r2SCAN+U predicts that monoclinic RbBa2PuO6 (rubidium barium plutonium oxide) [P2_1/c, no. 14] has a spin splitting between the valence band edges of 0.10 eV and an absolute difference between majority- and minority-spin CBM energies of 0.21 eV.
r2SCAN meta-GGA predicts that tetragonal DyTiGe (dysprosium titanium germanide) [P4/nmm, no. 129] has a bulk elastic modulus of 93 GPa.
r2SCAN meta-GGA gives cubic intermetallic HfNiPdSn [F-43m, no. 216] a Hf 5d electron count per atom (filled states) of 3.1, a centre of gravity of the occupied Hf 5d states with respect to the Fermi energy of -3.04 eV, a Ni 3d electron count per atom (filled states) of 8.9, a centre of gravity of the occupied Ni 3d states with respect to the Fermi energy of -1.87 eV, a Pd 4d electron count per atom (filled states) of 9.3 and a centre of gravity of the occupied Pd 4d states with respect to the Fermi energy of -4.07 eV.
r2SCAN+rVV10 gives trigonal Mg2In2Se5 (magnesium indium selenide) [P-3m1, no. 164] a Bader partial charge averaged over Mg sites of 1.68 e, a Bader partial charge averaged over In sites of 1.12 e and a Bader partial charge averaged over Se sites of -1.12 e.
r2SCAN meta-GGA gives tetragonal intermetallic LaRhAuAl2 [P4/nmm, no. 129] a ⟨V_Bader⟩(La) of 21.6 Å^3, a ⟨V_Bader⟩(Rh) of 25.5 Å^3, a ⟨V_Bader⟩(Au) of 34.5 Å^3 and a ⟨V_Bader⟩(Al) of 8.6 Å^3.
r2SCAN meta-GGA predicts that Ca2Pd9Bi [P4/mmm] has an interband ε2 at 0.5 eV of 51, an interband ε2 at 0.75 eV of 36, an interband ε2 at 1 eV of 38, an interband ε2 at 1.25 eV of 31, an interband ε2 at 1.5 eV of 26 and an interband ε2 at 2 eV of 21.
r2SCAN+U+rVV10 predicts that monoclinic AgFeCl5 (silver iron chloride) [C2/c, no. 15] has a ΔHf of -0.75 eV/atom.
r2SCAN meta-GGA predicts that trigonal dihafnium sulfide (Hf2S) [P-3m1, no. 164] has a Hf 5d electron count per atom (filled states) of 3.0, a centre of gravity of the occupied Hf 5d states with respect to the Fermi energy of -2.68 eV, a S 3p electron count per atom (filled states) of 4.5 and a centre of gravity of the occupied S 3p states with respect to the Fermi energy of -6.28 eV.
r2SCAN+rVV10 predicts that monoclinic NbIn2Cl4F2 [C2/m, no. 12] has a principal EFG component Vzz at the F site of 2.38 ×10²¹ V/m² and an EFG asymmetry (F) of 0.32.
r2SCAN meta-GGA gives orthorhombic CePS [Pnma, no. 62] a mean atomic volume of 22.3 Å3/atom.
r2SCAN meta-GGA gives Mg3RhCu2In3 [P-62m] a DOS at EF of 0.32 per eV per atom.
r2SCAN+rVV10 shifted to the HSE06 gap predicts that monoclinic RbMg2In2Cl7 (rubidium magnesium indium chloride) [C2/m, no. 12] has a static refractive index n(0) of 1.88, an ion-clamped dielectric constant of 3.53, a refractive index n (λ = 589 nm) of 1.93, an optical anisotropy Δn in the long-wavelength limit of 0.016, a birefringence at a wavelength of 589 nm of 0.018 and an Abbe number of 22.
r2SCAN meta-GGA gives tetragonal intermetallic Nb2Ni9Cu [P4/mmm, no. 123] a local magnetic moment on Cu of 0.05 μB.
r2SCAN+rVV10 gives triclinic ScIBr3 [P-1, no. 2] a calculated band gap of 1.44 eV.
r2SCAN meta-GGA gives hexagonal ScAuSi (scandium gold silicide) [P-62m, no. 189] a volume-specific absorption cross-section σ_abs/V of a small sphere in H₂O (400–700 nm) of 11 μm²/μm³ and a volume-specific absorption cross-section σ_abs/V of a small sphere in H₂O (700–1350 nm) of 4.4 μm²/μm³.
r2SCAN meta-GGA predicts that orthorhombic intermetallic Y2PdCuAl4 [Amm2, no. 38] has a volume-specific absorption cross-section σ_abs/V of a small sphere in H₂O (400–700 nm) of 15 μm²/μm³ and a volume-specific absorption cross-section σ_abs/V of a small sphere in H₂O (700–1350 nm) of 4.0 μm²/μm³.
r2SCAN meta-GGA predicts that monoclinic La2RhGe2 (lanthanum rhodium germanide) [C2/m, no. 12] has a ⟨V_Bader⟩(La) of 23.6 Å^3, a ⟨V_Bader⟩(Rh) of 22.8 Å^3 and a ⟨V_Bader⟩(Ge) of 24.6 Å^3.
HSE06 hybrid DFT predicts that orthorhombic FrPu2Cl7 (francium plutonium chloride) [Cmmm, no. 65] has a calculated band gap of 3.49 eV.
r2SCAN meta-GGA gives orthorhombic intermetallic SrAgAl [Pnma, no. 62] a ΔHf of -0.27 eV/atom.
r2SCAN meta-GGA predicts that rhombohedral BaCa6O17P4 [R-3m, no. 166] has a Ca quadrupolar coupling constant CQ (absolute value) of 2.52 MHz and a highest ν_NQR(Ca) of 0.513 MHz.
r2SCAN+U gives monoclinic Y2CoTiO6 (yttrium cobalt titanium oxide) [P2_1/c, no. 14] a me* of 3.40 m_0.
r2SCAN+rVV10 gives Rb2AuBr [Cmcm] a formation energy relative to the convex hull of 18 meV/atom, a cohesive energy per atom of 2.84 eV/atom, a crystallographic density Dx of 4.93 g cm⁻³ and an E_form (SOC) of -1.080 eV/atom.
r2SCAN meta-GGA gives tetragonal intermetallic Ti2MnPt [P4/mmm, no. 123] a DOS at EF of 0.84 per eV per atom.
r2SCAN+rVV10 predicts that BaAuAs2 [Cmcm] has a mean ε2 over 800–2500 nm (interband only, no Drude term) of 14.